* tetragonal NdMnGeH [P4/nmm]: DFT (r2SCAN) C11 177 GPa, C12 31.7 GPa, C13 52.3 GPa, C33 98.9 GPa, C44 71.7 GPa, C66 55.7 GPa
* monoclinic La8CoNi2 [C2/m]: DFT (r2SCAN) C44 12.8 GPa, C55 15.8 GPa, C66 10.6 GPa, C15 -4.9 GPa, C25 -3.1 GPa, C35 2.5 GPa
* MnTa2NbS8 [Pmm2]: r2SCAN+rVV10 C11 185 GPa, C12 11.1 GPa, C13 50.0 GPa, C22 48.5 GPa, C23 9.3 GPa, C33 180 GPa
* orthorhombic SrB4O7 [Pmn2_1]: DFT (r2SCAN) C44 118 GPa, C55 136 GPa, C66 131 GPa
* hexagonal BaPdTe [P6_3/mmc]: r2SCAN+rVV10 C11 113 GPa, C12 59.8 GPa, C13 30.9 GPa, C33 74.3 GPa, C44 28.4 GPa
* BaSrGe3 [Cmcm]: DFT (r2SCAN) C44 14.1 GPa, C55 39.0 GPa, C66 26.4 GPa
* Co3Te4 [C2/m]: DFT (r2SCAN) C46 0.3 GPa
* monoclinic C14H14Cl2N4Zn [P2_1]: r2SCAN+rVV10 C44 14.7 GPa, C55 9.2 GPa, C66 6.2 GPa, C15 2.3 GPa, C25 1.5 GPa, C35 6.1 GPa
* Fe5O4F8 [Cmmm]: r2SCAN+U C44 40.1 GPa, C55 32.0 GPa, C66 22.1 GPa
* monoclinic C12H14CoF2N2O8 [C2/m]: r2SCAN+rVV10 C11 36.9 GPa, C12 13.5 GPa, C13 29.8 GPa, C22 25.9 GPa, C23 13.2 GPa, C33 54.7 GPa
* orthorhombic Sc2MgZr5 [Amm2]: DFT (r2SCAN) C44 35.5 GPa, C55 31.5 GPa, C66 32.3 GPa
* cubic TaMnRuSi [F-43m]: DFT (r2SCAN) C11 474 GPa, C12 174 GPa, C44 126 GPa
* monoclinic Hf2Al3Si2 [C2/m]: DFT (r2SCAN) C11 234 GPa, C12 90.3 GPa, C13 80.6 GPa, C22 208 GPa, C23 106 GPa, C33 185 GPa
* RhP3O9 [P-1]: DFT (r2SCAN) C24 -6.1 GPa, C25 -13.8 GPa, C26 1.8 GPa, C34 7.5 GPa, C35 -15.7 GPa, C36 -7.6 GPa
* La2ZnGa [Fm-3m]: DFT (r2SCAN) C11 75.1 GPa, C12 40.0 GPa, C44 34.1 GPa
* triclinic C8H24F6N7NiP [P-1]: r2SCAN+rVV10 C45 -1.3 GPa, C46 -1.8 GPa, C56 0.0 GPa
* elpasolite Cs2KCuF6: DFT (r2SCAN) C11 78.0 GPa, C12 22.5 GPa, C44 16.5 GPa
* monoclinic Ca3La2Si4 [P2_1/c]: DFT (r2SCAN) C11 101 GPa, C12 37.8 GPa, C13 34.8 GPa, C22 101 GPa, C23 32.9 GPa, C33 80.8 GPa
* monoclinic Mn4OF8 [Cc]: r2SCAN+U C44 20.1 GPa, C55 28.0 GPa, C66 10.8 GPa, C15 5.7 GPa, C25 6.3 GPa, C35 9.0 GPa
* Ca3Pd2P3 [Cmcm]: DFT (r2SCAN) C11 160 GPa, C12 46.0 GPa, C13 43.5 GPa, C22 122 GPa, C23 45.9 GPa, C33 114 GPa
* orthorhombic Sr3Mg4Pd4 [Immm]: DFT (r2SCAN) C44 20.7 GPa, C55 24.8 GPa, C66 32.8 GPa
* monoclinic Ti4Ta2Ga3C3 [C2/c]: DFT (r2SCAN) C46 0.3 GPa
* tetragonal LaScPd5Si2 [P4/mmm]: DFT (r2SCAN) C11 172 GPa, C12 106 GPa, C13 109 GPa, C33 193 GPa, C44 49.9 GPa, C66 42.2 GPa
* YCoFeO5 [P21/c]: r2SCAN+U C46 -0.6 GPa